Fd-3m ZnGa2O4(111) on Fm-3m Rb2Se(111) by r2SCAN+rVV10 → work of interfacial separation 1.77 J/m², shortest interatomic distance across the interface 2.29 Å, interface dipole potential step ΔV 1.96 eV
Sc6In2N [Fm-3m], (111) surface by r2SCAN → work function 3.90 eV